formula, symmetry, case, theory, lattice constant a [Å], lattice constant c [Å], density [g/cm³], mean distance to the nearest neighbour [Å], shortest distance from In to its first shell of neighbours [Å], longest distance from In to its first shell of neighbours [Å]
In2GaAlN4, P3m1, (11-20)-plane biaxial strain: +1.5%, DFT (PBE), 3.397, 11.23, 5.732, 2.004, 2.132, 2.231